Computed values

When the (001) FeCo6Ge3 surface [P2_1/m] is calculated with DFT-r2SCAN, the DFT-r2SCAN COOH adsorption energy is -1.06 eV, the DFT-r2SCAN HCOO adsorption energy is -1.85 eV and the ΔE_ad(COOH) − ΔE_ad(HCOO) from DFT with r²SCAN is 0.791 eV.